Simulation summary

Q: What does r2SCAN give for NdAu3Al7 (R-3c)?
A: The worst-axis ρ0λ is 61.7 ×10⁻¹⁶ Ω m².

Q: What does r2SCAN give for orthorhombic HfPd₈Sb₂ (Immm)?
A: The worst-axis ρ0λ is 42.0 ×10⁻¹⁶ Ω m².